transition-state theory on r2SCAN+rVV10 (no better than guessing on published processes) run on clean platinum (111) versus OH-terminated amorphous SiO2 (4.1 OH/nm²), initial uptake of HfCl4 after the inhibitor trimethoxy(propyl)silane (100 Pa; a full layer wherever it stays), at 10 Pa precursor (remark: this method missed its lab check on sticking probabilities; first steps on ideal surfaces, not a film's selectivity; one patch of a glass that a learned potential made; the limits are for a further step that takes 1 s or no time; the slab has a lower form; this approach missed its lab check on selectivity; uptake on Pt(111) is rough) finished: lower limit of log10 of the uptake rate on Pt(111) over that on SiO2 (150 °C) = -1.7, lower limit of log10 of the uptake rate on Pt(111) over that on SiO2 (250 °C) = -4.5, lower limit of log10 of the uptake rate on Pt(111) over that on SiO2 (350 °C) = -6.3, upper limit of log10 of the uptake rate on Pt(111) over that on SiO2 (150 °C) = 0.0, upper limit of log10 of the uptake rate on Pt(111) over that on SiO2 (250 °C) = 0.0, upper limit of log10 of the uptake rate on Pt(111) over that on SiO2 (350 °C) = 0.0